Q: What does r2SCANh give for CdCN2 in R-3m?
A: The calculated widest gap near the Fermi level is 3.514 eV and the calculated gap between filled and empty levels is 3.514 eV.

Q: What does rev-vdW-DF2 give for iridium incorporated on the tungsten sublattice in WAs2 in C2/m (1 in 12)?
A: The substitution energy is 0.34 eV.

Task: estimate the HSE06 result for a (100)-oriented film of In8Se (about 11 Å thick, with Ga for the outermost In).
Answer: work function 4.00 eV

Q: What does PBEsol give for carbon incorporated on the oxygen sublattice (6-fold site) in Ba3SrNb2O9 in P-3m1 (1 in 18)?
A: The net spin moment of the cell is 2 μB and the largest spin moment on one atom is 1.140 μB.

Q: What does HISS give for the (10-10) surface of Ba2YS3 in P-3m1 (14.4 Å film) (remark: doubtful: it includes the strain energy of another functional's geometry)?
A: The surface energy is 0.70 J/m².

Task: estimate the LDA result for the (110) surface plane of InSn3Se4 in P4/mmm (14.8 Å film) (remark: doubtful: it includes the strain energy of another functional's geometry).
Answer: surface energy 0.34 J/m²

Task: estimate the mBEEF result for Ba4Li3AgHf2S10 in P1 (remark: doubtful: it includes the strain energy of another functional's geometry).
Answer: energy of mixing from Ba2Li2HfS5 and Ba2Ag2HfS5 in the C2/m structure 0.008 meV/atom

Q: What does r2SCAN+SOC give for the (010) surface plane of WMo2Ge6 in Immm (8.2 Å film) (remark: doubtful: it includes the strain energy of another functional's geometry)?
A: The surface energy is 1.54 J/m².

Task: estimate the SevenNet-l3i5 (machine-learned potential) result for Ba4MgIn in P4/mmm.
Answer: volume 54.4 Å³ per atom

Q: What does r2SCAN give for the (100) surface of MoNi5 in Cmmm (5.3 Å film)?
A: The mean distance to the nearest neighbour is 2.435 Å, the distance between the film's outermost nuclei is 3.679 Å and the shortest distance between two atoms is 2.395 Å.

Q: What does LDA give for the (110) surface of ZrTi2C3 in I4/mmm (8.9 Å film) (remark: doubtful: it includes the strain energy of another functional's geometry)?
A: The surface energy is 1.94 J/m².

Q: What does HSE06 give for the (11-20) surface plane of AgInSe2 in R-3m (5.9 Å film)?
A: The density of states within about 0.2 eV of the Fermi level is 0.136 states/eV per atom.